{"compound": "alpha-Al2O3", "space_group": "R-3c", "system": "Cl on O's site next to a vacancy of O, charge +1, atom: Al with 3 O at 1.79 to 2.10 Å and 1 Cl at 2.19 Å, 1.4 Å from the defect", "method": "r2SCAN meta-GGA", "Bader charge of Al (ground state) [e]": 1.18, "change in the Bader charge of Al (from the perfect crystal) [e]": -1.33}